Computed values

According to PET-OMat-S (machine-learned potential), CoFe2Pd (#51) has an elastic-constant Debye temperature T_D of 349.4 K.
At the PBE level, B3N2P (#36) shows a bulk elastic modulus of 264 GPa.